First-principles data

According to r²SCAN with HSE06 band edges, interstitial Li in NbLi7O6 (R3) (remark: further charges may be stable; The perfect crystal gains by a distortion that a defect or a carrier set off in another calculation, so it is probably unstable at 0 K, and these numbers are for the undistorted form) has a zero phonon line (hole capture at charge 0) of 4.03 eV, a relaxation energy (hole capture at charge 0) of 1.07 eV, a mean phonon energy (hole capture at charge 0) of 85 meV, a lower bound on the Huang Rhys factor (hole capture at charge 0) of 12.7, a classical barrier to nonradiative capture (hole capture at charge 0) of 2.03 eV and an emission peak if radiative (hole capture at charge 0) of 2.95 eV.

At the r²SCAN with HSE06 band edges level, a H interstitial defect in VCu2RbS4 (Ama2) shows a zero phonon line (electron capture at charge +1) of 1.18 eV, a relaxation energy (electron capture at charge +1) of 0.26 eV, a mean phonon energy (electron capture at charge +1) of 85 meV, a classical barrier to nonradiative capture (electron capture at charge +1) of 0.84 eV, an emission peak if radiative (electron capture at charge +1) of 0.93 eV and an emission width at 300 K (electron capture at charge +1) of 0.36 eV.

At the r²SCAN with HSE06 band edges level, a Cl-on-O substitution in ZrLu2O5 (Cmcm) (8f site at (0, 0.05, 0.62)) shows a zero phonon line (hole capture at charge 0) of 4.55 eV, a relaxation energy (hole capture at charge 0) of 1.17 eV, an emission peak if radiative (hole capture at charge 0) of 3.38 eV and an emission width at 300 K (hole capture at charge 0) of 0.65 eV.

At the r²SCAN with HSE06 band edges level, a P-on-Si substitution in Bi2Si3O9 (P63/m) shows a zero phonon line (hole capture at charge 0) of 3.94 eV, a relaxation energy (hole capture at charge 0) of 1.34 eV, a mean phonon energy (hole capture at charge 0) of 54 meV, a lower bound on the Huang Rhys factor (hole capture at charge 0) of 24.7, a classical barrier to nonradiative capture (hole capture at charge 0) of 1.26 eV and an emission peak if radiative (hole capture at charge 0) of 2.60 eV.

At the r²SCAN with HSE06 band edges level, a vacant C site in moissanite-6H (SiC) (Wyckoff site 2b, x = 1/3, y = 2/3, z = 0.04) shows a zero phonon line (hole capture at charge +1) of 1.69 eV, a relaxation energy (hole capture at charge +1) of 0.62 eV, a mean phonon energy (hole capture at charge +1) of 61 meV, a lower bound on the Huang Rhys factor (hole capture at charge +1) of 10.3, a classical barrier to nonradiative capture (hole capture at charge +1) of 0.46 eV and an emission peak if radiative (hole capture at charge +1) of 1.06 eV.

According to r²SCAN with HSE06 band edges, interstitial Cd in CdSO4·H2O (P21/c) has a zero phonon line (hole capture at charge 0) of 3.65 eV, a relaxation energy (hole capture at charge 0) of 1.81 eV, a mean phonon energy (hole capture at charge 0) of 51 meV, a classical barrier to nonradiative capture (hole capture at charge 0) of 0.47 eV, an emission peak if radiative (hole capture at charge 0) of 1.84 eV and an emission width at 300 K (hole capture at charge 0) of 0.82 eV.

According to r²SCAN with HSE06 band edges, K on Ba's site in Ba2TmNbO6 (Fm-3m) has a zero phonon line (electron capture at charge 0) of 3.88 eV, a relaxation energy (electron capture at charge 0) of 1.26 eV, a mean phonon energy (electron capture at charge 0) of 52 meV, a lower bound on the Huang Rhys factor (electron capture at charge 0) of 24.4, a classical barrier to nonradiative capture (electron capture at charge 0) of 1.36 eV and an emission peak if radiative (electron capture at charge 0) of 2.61 eV.

According to r²SCAN with HSE06 band edges, a F-on-Te substitution in AgLaOTe (P4/nmm) (remark: further charges may be stable) has a zero phonon line (electron capture at charge 0) of 1.55 eV, a relaxation energy (electron capture at charge 0) of 0.41 eV, a mean phonon energy (electron capture at charge 0) of 15 meV, a lower bound on the Huang Rhys factor (electron capture at charge 0) of 26.9, a classical barrier to nonradiative capture (electron capture at charge 0) of 0.78 eV and an emission peak if radiative (electron capture at charge 0) of 1.14 eV.

At the r²SCAN with HSE06 band edges level, a Tb-on-Li substitution in ReLi5O6 (C2/m) (4g site at (0, 0.32, 0)) (remark: further charges may be stable) shows a zero phonon line (hole capture at charge +1) of 2.49 eV, a relaxation energy (hole capture at charge +1) of 0.93 eV, a mean phonon energy (hole capture at charge +1) of 77 meV, a lower bound on the Huang Rhys factor (hole capture at charge +1) of 12.0, a classical barrier to nonradiative capture (hole capture at charge +1) of 0.66 eV and an emission peak if radiative (hole capture at charge +1) of 1.56 eV.

According to r²SCAN+rVV10 with HSE06 band edges, Se on Cd's site in wurtzite CdSe (P63mc) (remark: further charges may be stable) has a zero phonon line (electron capture at charge +1) of 1.14 eV, a relaxation energy (electron capture at charge +1) of 0.51 eV, a mean phonon energy (electron capture at charge +1) of 19 meV, a lower bound on the Huang Rhys factor (electron capture at charge +1) of 27.2, a classical barrier to nonradiative capture (electron capture at charge +1) of 0.20 eV and an emission peak if radiative (electron capture at charge +1) of 0.63 eV.

According to r²SCAN with HSE06 band edges, Ba vacancy in Ba2In2O5 (Ima2) (remark: further charges may be stable) has a zero phonon line (electron capture at charge -1) of 1.55 eV, a relaxation energy (electron capture at charge -1) of 0.84 eV, a mean phonon energy (electron capture at charge -1) of 42 meV, a lower bound on the Huang Rhys factor (electron capture at charge -1) of 20.1, a classical barrier to nonradiative capture (electron capture at charge -1) of 0.15 eV and an emission peak if radiative (electron capture at charge -1) of 0.71 eV.

According to r²SCAN with HSE06 band edges, a vacant Na site in PrNaO2 (I41/amd) (remark: further charges may be stable) has a zero phonon line (electron capture at charge 0) of 4.04 eV, a relaxation energy (electron capture at charge 0) of 0.69 eV, a mean phonon energy (electron capture at charge 0) of 49 meV, a lower bound on the Huang Rhys factor (electron capture at charge 0) of 14.0, a classical barrier to nonradiative capture (electron capture at charge 0) of 4.10 eV and an emission peak if radiative (electron capture at charge 0) of 3.36 eV.